Compound & Case & Theory & Remark & Result \\
\hline
V_O defect in the interface region of a-Al2O3 on a-InGaZn4O7 & 3.8 Å deep in the a-InGaZn4O7 layer measured from interface 2, bonded to 1 Ga, 1 In and 1 Zn & TASK & one site in one model; a metastable level in HSE06; the glass itself may hold the carrier; the same calculation in HSE06 missed its lab check & Fermi level above the amorphous InGaZn4O7 VBM at which charge states +1 and 0 have equal formation energy 0.70 eV \\
an O vacancy with added S near the interface of amorphous HfO2 on amorphous InGaZn4O7 & 0.6 Å into the amorphous InGaZn4O7 from interface 1 & DFT-r2SCAN & one site in one model; one charge is only metastable; the glass itself may hold the carrier; includes a wider rearrangement of the stack; the same calculation in HSE06 missed its lab check & Fermi level above the amorphous InGaZn4O7 VBM at which charge states +2 and +1 have equal formation energy 1.82 eV \\